DFT results

- Y11Nb3O24 in P1: DFT-r2SCAN powder SHG coefficient 0.69 pm/V, d_max for E(2ω) ∥ E(ω) 1.13 pm/V, Miller δ 0.020 pm/V